CaAu5In [I-4m2] by r2SCAN => EFG V_zz (Ca) -0.01 ×10²¹ V/m², EFG V_zz (In) -6.65 ×10²¹ V/m², quadrupole asymmetry parameter for indium 0.00, magnitude of e²qQ/h at the In site 124 MHz, highest In NQR frequency 20.7 MHz
PdSb2O6 [P-31m] by r2SCAN => Pd 4d orbital occupancy per atom 8.4, barycentre of the filled part of the Pd 4d band referenced to the valence band edge E_v -1.67 eV, Sb 5s orbital occupancy per atom 0.7, barycentre of the filled part of the Sb 5s band referenced to the valence band edge E_v -8.65 eV, Sb 5p orbital occupancy per atom 1.1, barycentre of the filled part of the Sb 5p band referenced to the valence band edge E_v -5.25 eV
Zr4Mo3 [P6/mmm] by r2SCAN => N_4d(E_F) of Zr in states/(eV·Zr atom) 0.87, N_4d(E_F) of Mo in states/(eV·Mo atom) 0.74
HfTi2C [Cmmm] by r2SCAN => real part of the dielectric function at 633 nm -2.6, ε_2 at 633 nm 19
Ta2Co3Ni3 [Pmmm] by r2SCAN (remark: metallic, and in good metals electrons carry most of the heat) => bulk-to-shear modulus ratio 1.98, longitudinal speed of sound 5.79 km/s, shear-wave speed c_s 3.18 km/s, Debye sound velocity v_D 3.55 km/s, Debye temperature θ_D 463 K, glass limit of κ_lat 1.3 W/(m·K)
Cu2InSnS4 [I-42m] by r2SCAN => λ_dip (reflectance) 600 nm, reflectance at the dip minimum 17 %
La2MgSn9 [P4/mmm] by r2SCAN => N_5d(E_F) of La in states/(eV·La atom) 0.50, N_4f(E_F) of La in states/(eV·La atom) 0.19, N_5s(E_F) of Sn in states/(eV·Sn atom) 0.079, N_5p(E_F) of Sn in states/(eV·Sn atom) 0.40
K4(O2)6Cl [Im-3] by r2SCAN => magnitude of e²qQ/h at the Cl site 0.018 MHz, highest Cl NQR frequency 0.009 MHz, EFG V_zz (O) 18.4 ×10²¹ V/m², quadrupole asymmetry parameter for oxygen 0.80, magnitude of e²qQ/h at the O site 11.4 MHz, highest O NQR frequency 3.11 MHz
InCrF6 [C2/m] by r²SCAN+U+rVV10 shifted to the HSE06 gap => long-wavelength refractive index 1.55, ε_inf 2.39, refractive index at a wavelength of 589 nm 1.56, optical anisotropy Δn in the long-wavelength limit 0.081, refractive-index anisotropy at 589 nm 0.085, Abbe number (ν_d) 64
MgIn [I41/amd] by r2SCAN => magnitude of e²qQ/h at the In site 103 MHz, highest In NQR frequency 17.2 MHz
Cs3CaCd2F9 [P-3m1] by r²SCAN shifted to the HSE06 gap => long-wavelength refractive index 1.54, ε_inf 2.38, refractive index at a wavelength of 589 nm 1.55, optical anisotropy Δn in the long-wavelength limit 0.000, refractive-index anisotropy at 589 nm 0.000, Abbe number (ν_d) 79
Zr2PdGa8 [P4/mmm] by r2SCAN => elastic shear modulus 41.1 GPa, Young's modulus 109 GPa, Poisson ratio (ν) 0.33, calculated density 7.45 g/cm³, inverse volume compressibility 106 GPa, universal elastic anisotropy (A_U) 0.10
CaPd3B [Cmcm] by r2SCAN => volume-normalised absorption cross-section of a small spherical particle in water over 400–700 nm 22 μm²/μm³, volume-normalised absorption cross-section of a small spherical particle in water over 700–1350 nm 7.1 μm²/μm³
Ga2PaBr6 [R-3] by r²SCAN+rVV10 => average Bader volume per Ga atom 27.0 Å³, average Bader volume per Pa atom 20.5 Å³, average Bader volume per Br atom 38.8 Å³
Ni9AlSn2 [P4/mmm] by r2SCAN => product of resistivity and electron mean free path along the least favourable axis 52.8 ×10⁻¹⁶ Ω m²
NaYI4 [P2/m] by r²SCAN + SOC => spin-orbit-induced spin splitting in the valence band 0.00 meV, α (VB spin splitting) 0.00 eV Å, spin splitting of the conduction band 0.00 meV, spin-splitting strength α in the conduction band 0.00 eV Å
K3PaO4 [P2/c] by r2SCAN => ΔE_f -2.7 eV atom⁻¹
Ba3AuSi2 [P21/c] by r2SCAN => ΔE_f -0.5 eV atom⁻¹
Sc6CSe2 [P21/c] by r2SCAN => density of states at the Fermi level 0.85 per eV per atom
FeNiGa2 [P4/mmm] by r2SCAN => V/N 12 A^3/atom
TiVO4 [Pm] by r²SCAN+U shifted to the HSE06 gap => calculated offset of the absorption onset above the band gap 0.32 eV, direct absorption onset at α = 10 μm⁻¹ 2.86 eV, direct-transition absorption coefficient α(589 nm) 0.00 per μm, ideal solar cell efficiency for a 0.5 μm thick absorber with direct absorption only 6.0 %
Be2Si2As3P [C2] by r2SCAN => EFG V_zz (P) -6.78 ×10²¹ V/m², quadrupole asymmetry parameter for phosphorus 0.79
Na3CrNp3S8 [R-3m] by r2SCAN => V/N 24 A^3/atom
Tl3Pu3SnS8 [R-3m] by r²SCAN+rVV10 => V/N 28 A^3/atom